Calculations on SrZn2O3 (Cmc21) (temperature: 300) with r²SCAN yield a lattice thermal conductivity κL in the c direction at 300 K from the phonon BTE with the r2SCAN functional of 5.18 W/m-K.